DFT results

MoO3 (P6_3) by DFT (r2SCAN) → NLO coefficient d_powder 33.6 pm/V, maximum SHG coefficient d for parallel pump and harmonic polarizations 41.8 pm/V, Miller δ 0.337 pm/V
CsPb(CO3)F (P-6m2) by DFT (r2SCAN) → NLO coefficient d_powder 5.56 pm/V, maximum SHG coefficient d for parallel pump and harmonic polarizations 8.06 pm/V, Miller δ 0.554 pm/V
Bi7O5F11 (C2) by DFT (r2SCAN) → NLO coefficient d_powder 0.66 pm/V, maximum SHG coefficient d for parallel pump and harmonic polarizations 0.97 pm/V, Miller δ 0.026 pm/V
Sb6O5F8 (P1) by DFT (r2SCAN) → NLO coefficient d_powder 2.90 pm/V, maximum SHG coefficient d for parallel pump and harmonic polarizations 5.09 pm/V, Miller δ 0.220 pm/V
ZnGe(SO4)3 (R3c) by DFT (r2SCAN) → NLO coefficient d_powder 0.67 pm/V, maximum SHG coefficient d for parallel pump and harmonic polarizations 0.84 pm/V, Miller δ 0.144 pm/V
Zn3BeS4 (P-43m) by DFT (r2SCAN) → NLO coefficient d_powder 5.88 pm/V, maximum SHG coefficient d for parallel pump and harmonic polarizations 8.04 pm/V, refractive index n 2.306, Miller δ 0.073 pm/V
Ru2AsP3 (Pm) by DFT (r2SCAN) → NLO coefficient d_powder 39.4 pm/V, maximum SHG coefficient d for parallel pump and harmonic polarizations 72.6 pm/V, Miller δ 0.008 pm/V
YAB (YAl3(BO3)4) (R32) by DFT (r2SCAN) → NLO coefficient d_powder 1.28 pm/V, maximum SHG coefficient d for parallel pump and harmonic polarizations 1.85 pm/V, Miller δ 0.142 pm/V